4H-SiC (P6₃mc, no. 186), silver incorporated on the silicon sublattice (Ag_{Si}), 4H polytype, charge +1, spin 1, on the hexagonal site of Si, about C1 symmetry, nucleus: C with 4 Si at 1.88 to 1.89 Å, 2.9 Å from the atom with the most spin, mean of 2 alike; DFT-HSE06; A(¹³C) principal value (smallest in magnitude) 4.40 MHz; ¹³C hyperfine tensor eigenvalue with the second-largest absolute value 4.52 MHz; ¹³C hyperfine principal value A_zz (largest in magnitude) 10.8 MHz; core-polarization contribution to the ¹³C isotropic hyperfine coupling constant -2.13 MHz
N diffusion into the Nb(110) surface, 1.6 N/nm², most stable site at depth ≤ 2.15 Å → most stable site at 2.15–4.3 Å depth; RPBE on rescaled rev-vdW-DF2 geometries (remark: the same calculation in rev-vdW-DF2 missed its lab check); zero-point-exclusive overall barrier height 1.45 eV
thermal ALD cycle Rh(CH₂CHCH₂)(CO)₂/purge/O₂/purge/H₂/purge for Rh growth on Rh(100), doses: 10 Pa for 2 s then 100 Pa for 10 s then 100 Pa for 10 s, with 5 s purges; a mean-field microkinetic model on RPBE//rev-vdW-DF2 (worse than guessing on published processes) (remark: this model missed its lab check; the model has no sink for the precursor's carbon, so any that stays limits growth; no sign that the precursor is stable; saturation is unsure, as dense layers rebuild the surface; near this end, the outcome rests on a by-product's vapour pressure, which is very unsure); highest temperature of the ALD window, scanned from 50 to 400 °C 400 °C
rutile SnO₂, nitrogen–nitrogen complex (N_{O}–N_{O}), charge +1, spin 1/2, about C1 symmetry, nucleus: Sn with 5 O at 2.05 to 2.10 Å and 1 N at 2.17 Å, 2.95 Å from the atom with the most spin; DFT-HSE06 (remark: this charge is never the stable one); site spin magnetisation (Voronoi-cell integration) 0.017 electrons; local s-channel spin population (PAW-sphere projection) 0.010 electrons; integrated p spin density inside the atomic PAW sphere 0.010 electrons; atomic d spin population ρ_d (PAW sphere) 0.007 electrons; N_f↑ − N_f↓ in the atom's PAW sphere 0.001 electrons
β-phase Ga₂O₃(010) surface after hydroxylation, with areal densities of 5.8 nm⁻² for terminal OH and 5.8 nm⁻² for bridging OH, reaction O-H* + GaMe2(OiPr) → O-GaMe(OiPr)* + CH4 (first ligand exchange), periodic surface cell, 1.37 nm²; r²SCAN+rVV10 (remark: other bonds change too); TS distance between the H and C atoms that become bonded 1.42 Å; TS distance between the Ga and O atoms that become bonded 2.69 Å; R(O-H) in the transition-state geometry, bond broken 1.25 Å; R(Ga-C) in the transition-state geometry, bond broken 2.12 Å; lower bound on ν_imag at the transition state 1121 cm^-1
a-In–Ga–Zn–O with cation ratio In:Ga:Zn = 3:1:1, O atom (bonded to 2 In and 1 Ga at 1.85 to 2.12 Å), pristine, quenched model 6; r²SCAN with semicore states (remark: such values missed their lab check; a learned potential made the glass); ¹⁷O quadrupolar coupling constant C_Q 5.18 MHz
P42/nmc tetragonal Hf₀.₅Zr₀.₅O₂:(Sc,H), Sc on 6.25% of cation sites, H on 3.12% of anion sites, zero external stress, random alloy modelled by one Hf₁₅Zr₁₅Sc₂O₆₂H₂ SQS; DFT-r2SCAN (remark: the same calculation in r2SCAN+rVV10 missed its lab check); relative energy with respect to the ferroelectric Pca2_1 phase 52.1 meV per formula unit
amorphous In2O3, In atom (bonded to 5 O; 2.84 Å from the defect) at interstitial H (charge -1; as a hydroxyl; nearest metals In at 2.5 Å, In at 2.7 Å, In at 2.8 Å, In at 2.9 Å and In at 2.9 Å); LAK on r²SCAN geometries (remark: such values missed their lab check, which had only other elements; a learned potential made the glass; it may ionize in a larger cell; metals trap two of the electrons, and in HSE06 such forms are almost never as stable as charge +1; includes a lasting rearrangement of the glass); C_Q (e²qQ/h) of ¹¹⁵In -155 MHz